{"formula": "c-In2O3", "case": "nitrogen-for-oxygen substitution next to a nitrogen-for-oxygen substitution, charge +1, spin 1/2, about C2 symmetry, nucleus: In with 5 O at 2.17 to 2.20 Å and 1 N at 2.28 Å, 2.28 Å from the atom with the most spin, mean of 2 alike", "xc": "PBEsol on HSE06 geometries", "C_Q(¹¹⁵In) [MHz]": 116, "N↑ − N↓ in the atom's Voronoi cell [electrons]": 0.004}
{"formula": "GaInO4Zn", "sg": "P2/m", "case": "nitrogen-for-oxygen substitution next to a vacant oxygen site, Ga and Zn ordered in rows, charge 0, spin 1/2, on the O site with 2 Ga and 2 Zn at a mean 1.99 Å and the O site with 2 Ga and 2 Zn at a mean 2.03 Å, about C1 symmetry, nucleus: In with 6 O at 2.15 to 2.23 Å, 3.64 Å from the atom with the most spin", "xc": "DD-PBE0 on HSE06 geometries", "remark": "this charge is never the stable one", "C_Q(¹¹⁵In) [MHz]": 155, "N↑ − N↓ in the atom's Voronoi cell [electrons]": 0.004}
{"formula": "alpha-Al2O3", "sg": "R-3c", "case": "indium-for-aluminum substitution, charge +1, spin 1/2, about C1 symmetry, nucleus: In with 6 O at 1.99 to 2.37 Å, part of the defect, 2.37 Å from the atom with the most spin", "xc": "DD-PBE0 on HSE06 geometries", "C_Q(¹¹⁵In) [MHz]": 223, "N↑ − N↓ in the atom's Voronoi cell [electrons]": 0.004}